With RPBE//rev-vdW-DF2, we obtain for NHNH* → 2 NH* on Mo(321) a forward activation barrier from the adsorbed reactant of 0.19 eV and an E_a,app (from the gas-phase reactant) of -2.49 eV.

With harmonic transition-state theory on RPBE//rev-vdW-DF2, we obtain for the reaction SiCl* → Cl* + Si* on Ni/Si-terminated NiSi(010) (axes b < a < c) (remark: the saddle is mainly another motion than the bond's breaking) a log10 k_fwd (s⁻¹) at 200 °C of 5.7, a log10 k_fwd (s⁻¹) at 300 °C of 6.9, a log10 k_fwd (s⁻¹) at 400 °C of 7.7 and a 300 °C reverse rate constant per site at unit coverages, log10(k/s⁻¹) of 8.5.

Calculations on the band of the rock of CH3 bonded to C (mixed with the C-C stretch of CH3 bonded to C; the 3rd highest in wavenumber of 4 such; 5 modes per cell) at the reacting site after the step Hf(NEtMe)4 → Hf(NEtMe)3* + NEtMe* on bare beta-Si3N4 (0001) (1.5 nm² per periodic cell) with r²SCAN+rVV10 (remark: not checked against measurements; the product may have lower forms) yield an out-of-plane IR intensity per cell of 18 km/mol.

Calculations on H_i-N_O in alpha-quartz silica (minimum-energy configuration at every charge state) with DD-r²SCAN (remark: not checked against measurements) yield a charge-state +1 relaxation volume, Fermi level pinned to the valence band edge of 1.9 Å3 and a charge-state +1 relaxation volume, Fermi level pinned to the conduction band edge of 22.6 Å3.